Calculated properties

At the PBEsol level, TiZrSr2O6 [P4mm] shows a ΔH_f of -3.32 eV per atom.

According to r2SCAN+D3(BJ)-ATM, SbTaBr8 [P2/m] has a ΔH_f of -1.01 eV per atom.

At the revPBE level, SnSiO4 [P21] (remark: doubtful: it includes the strain energy of another functional's geometry) shows a ΔH_f of -1.93 eV per atom.

At the PBEsol level, NiTaGeSi [Pm] shows a ΔH_f of -0.32 eV per atom.

At the rev-vdW-DF2 level, TaFeS4 [P-6m2] shows a ΔH_f of -0.80 eV per atom.

At the LDA level, AlGaO3 [R-3] (R-3 configuration, 62% heteroatomic pairs) (remark: doubtful: it includes the strain energy of another functional's geometry) shows a ΔH_f of -2.93 eV per atom.

According to PBEsol, Al2NP [Pmc21] has a ΔH_f of -0.86 eV per atom.

At the PET-MAD-S 1.6 (machine-learned potential) level, SnSi3CGe3 [Cm] shows a ΔH_f of 0.24 eV per atom.

At the PBE level, HfZrRuN3 [P21/m] shows a ΔH_f of -1.06 eV per atom.

According to r2SCAN, Hf3WSe5Te3 [P3m1] (remark: doubtful: it includes the strain energy of another functional's geometry) has a ΔH_f of -0.90 eV per atom.

At the PBEsol level, Mg2STe [P3m1] shows a ΔH_f of -1.06 eV per atom.

According to PBE, GaAl5Y2N8 [P4/mmm] (remark: doubtful: it includes the strain energy of another functional's geometry) has a ΔH_f of -0.90 eV per atom.

According to LAK, Al3Ru [R-3m] (remark: doubtful: it includes the strain energy of another functional's geometry) has a ΔH_f of -0.27 eV per atom.

According to vdW-DF, Zr2SrBaS6 [P-6m2] (remark: doubtful: it includes the strain energy of another functional's geometry) has a ΔH_f of -2.02 eV per atom.

According to MS2, Pb4SSe2Te [Pm] (remark: doubtful: it includes the strain energy of another functional's geometry) has a ΔH_f of -0.45 eV per atom.

At the PBE level, Mn5Si3-type pentatantalum trisilicide shows a ΔH_f of -0.50 eV per atom. In experiments on Ta5Si3 (I4/mcm), the formation enthalpy is -76 kcal/mol (298 K).